DFT results

[r2SCAN] Li6LaPd2 (P4/mmm, no. 123): absorption of a small sphere in water (400 to 700 nm) = 43 μm²/μm³, absorption of a small sphere in water (700 to 1350 nm) = 5.2 μm²/μm³
[r²SCAN+U] AgCr2O6 (P-1, no. 2): formation energy = -1.41 eV/atom
[r2SCAN] Sc2AuAl2 (P4/mbm, no. 127): states at the Fermi level = 0.64 per eV per atom
[r²SCAN+U] AgZn2PuO6 (P1): mean Bader basin volume (Ag) = 16.6 Å³, mean Bader basin volume (Zn) = 10.1 Å³, mean Bader basin volume (Pu) = 14.3 Å³, mean Bader basin volume (O) = 13.5 Å³
[r2SCAN] LaInGe (P3m1): reflectance (450 nm) = 51 %, reflectance (550 nm) = 49 %, reflectance (633 nm) = 47 %, reflectance (650 nm) = 47 %
[r2SCAN] CaAgTeF (P4/nmm, no. 129): nearest neighbours (Ca–F) = 2.40 Å, nearest neighbours (Ag–Te) = 2.90 Å
[r2SCAN] SrZnNpO5 (C2/c): net magnetic moment = 0.00 μB/atom
[r²SCAN+rVV10] Cs2AcBiS4 (P2/m, no. 10): distance to the next valence band = 0.42 eV
[r2SCAN] Ba3CaBi2O9 (P-3m1, no. 164): bulk modulus = 111 GPa
[r2SCAN] ScNbMo4 (F-43m, no. 216): electrons per atom (filled shells, Sc 3d) = 1.7, band centre from the Fermi level (filled shells, Sc 3d) = -1.60 eV, electrons per atom (filled shells, Nb 4d) = 4.1, band centre from the Fermi level (filled shells, Nb 4d) = -1.64 eV, electrons per atom (filled shells, Mo 4d) = 5.3, band centre from the Fermi level (filled shells, Mo 4d) = -2.36 eV
[r2SCAN] HfTiAs2 (P63mc) (remark: metallic, and in good metals electrons carry most of the heat): bulk over shear modulus = 1.66, longitudinal sound speed = 5.25 km/s, transverse sound speed = 3.04 km/s, mean sound speed = 3.37 km/s, Debye temperature = 379 K, minimum lattice thermal conductivity = 0.90 W/(m K)
[r2SCAN] FrSr(BH4)3 (P21212, no. 18): volume = 11.7 Å³/atom
[HSE06] Cs2RbK2CuSb2 (R-3m, no. 166): calculated least direct gap = 1.98 eV, calculated band gap with spin-orbit coupling = 1.61 eV, calculated least direct gap with spin-orbit coupling = 1.83 eV
[r2SCAN] Sc2FeGe2 (C2/m, no. 12): plasma frequency = 1.30 eV, rms Fermi velocity = 1.80 ×10⁵ m/s, resistivity times mean free path = 58.1 ×10⁻¹⁶ Ω m², lowest plasma frequency = 1.19 eV, highest plasma frequency = 1.42 eV, resistivity times mean free path along best axis = 53.4 ×10⁻¹⁶ Ω m²
[r2SCAN] BaPtSnGe2 (I4mm, no. 107): nearest neighbours (Pt–Ge) = 2.55 Å, nearest neighbours (Pt–Sn) = 2.71 Å, nearest neighbours (Ba–Ge) = 3.50 Å
[r2SCAN] Mn2Co3Si (Cmmm, no. 65): magnetisation = 1.59 T, spin polarisation at Fermi level = 71 %
[r2SCAN] BaMg2Al2N4 (Cm, no. 8): shear modulus = 94.4 GPa, Young's modulus = 230 GPa, Poisson ratio = 0.22, density = 4.25 g/cm³, hydrostatic bulk modulus = 136 GPa, universal anisotropy index = 0.15
[r²SCAN+rVV10] Na3Y2PaSe6 (C2/m, no. 12): electrons per atom (filled shells, Y 4d) = 1.8, electrons per atom (filled shells, Pa 6d) = 2.4, electrons per atom (filled shells, Pa 5f) = 1.9, band centre from the Fermi level (filled shells, Pa 5f) = -1.35 eV, electrons per atom (filled shells, Se 4p) = 4.8, band centre from the Fermi level (filled shells, Se 4p) = -4.12 eV
[r2SCAN] YIr2Ga5 (Immm, no. 71): mean Bader charge (Y) = 1.81 e, mean Bader charge (Ir) = -1.60 e, mean Bader charge (Ga) = 0.28 e
[r2SCAN] Pd3Pt (Cmmm, no. 65): permittivity at 633 nm (ε1) = -19, permittivity at 633 nm (ε2) = 19
[r²SCAN+rVV10] NaCdInCl6 (P-31c, no. 163): electron density of states mass = 0.50 m_e, effective density of conduction states at 300 K = 8.8e+18 per cm³, distance to the next conduction band = 0.46 eV, hole mass = 7.7 m_e, hole density of states mass = 16 m_e, effective density of valence states at 300 K = 1.6e+21 per cm³
[r2SCAN] FrNaPbF6 (P312, no. 149): hole mass (in the ab plane) = 6.9 m_e, hole mass (along c) = 3.2 m_e
[r²SCAN+rVV10 shifted to the HSE06 gap] BaSnSiSe4 (P21/m, no. 11): refractive index at long wavelengths = 2.67, electronic permittivity = 7.13, refractive index at 589 nm = 2.93, birefringence at long wavelengths = 0.056, birefringence at 589 nm = 0.069, onset of direct absorption at 1 per μm = 2.71 eV
[r²SCAN+rVV10] KAmSiS4 (P21, no. 4): sizes of spin moments (with spin-orbit coupling, Am) = 5.68 μB, net spin moment (with spin-orbit coupling) = 5.85 μB per formula unit
[r2SCAN] Ba2Cu3O4F2 (I4/mmm, no. 139): energy above hull = 39 meV/atom, cohesive energy = 4.69 eV/atom, density = 5.84 g/cm³
[r2SCAN] Zr4InSnN2 (P-6m2, no. 187): absorption of a small sphere in water (400 to 700 nm) = 15 μm²/μm³, absorption of a small sphere in water (700 to 1350 nm) = 5.8 μm²/μm³
[r2SCAN] SrY5Ag6 (Cmmm, no. 65): nearest neighbours (Y–Ag) = 3.07 Å, nearest neighbours (Sr–Ag) = 3.26 Å
[r2SCAN] YAu2Al5 (Immm, no. 71): nearest neighbours (Au–Al) = 2.53 Å, nearest neighbours (Y–Au) = 3.08 Å
[r²SCAN+rVV10] Gd5Bi3 (P63/mcm, no. 193) (remark: metallic, and in good metals electrons carry most of the heat): bulk over shear modulus = 2.00, longitudinal sound speed = 3.18 km/s, transverse sound speed = 1.75 km/s, mean sound speed = 1.95 km/s, Debye temperature = 187 K, minimum lattice thermal conductivity = 0.39 W/(m K)
[r²SCAN+rVV10] Pb2IBrF2 (P4mm, no. 99): calculated least direct gap with spin-orbit coupling = 2.09 eV
[r²SCAN+U] Ni(VO)2(PO4)2·4H2O (I4/m, no. 87): shear modulus = 34.7 GPa, Young's modulus = 90.9 GPa, Poisson ratio = 0.31, density = 2.92 g/cm³, hydrostatic bulk modulus = 79.2 GPa, universal anisotropy index = 0.97
[r2SCAN] RaSn(BO3)2 (R-3, no. 148): r2SCAN gap without the coupling = 4.37 eV